Computed values

## BaZnGa (Pnma)
LDA results
density of states within about 0.4 eV of the Fermi energy: 0.668 states/eV per atom

## Ir2LaB2N (I4/mmm)
r²SCAN results
density of states within about 0.4 eV of the Fermi energy: 0.173 states/eV per atom

## AlCoGe (P4/nmm), tin dopant on a germanium site (Sn_Ge), substitution level 1/8
HSE results
density of states within about 0.4 eV of the Fermi energy: 0.259 states/eV per atom
spin polarization near the Fermi level: 4.16 %
net spin magnetization integrated over the cell: 5.687 Bohr magnetons
maximum local spin moment: 0.914 Bohr magnetons

## beta-molybdenum digermanide (I4/mmm), cadmium dopant on a germanium site (Cd_Ge), dopant: Cd, 10%
LDA results
density of states within about 0.4 eV of the Fermi energy: 0.395 states/eV per atom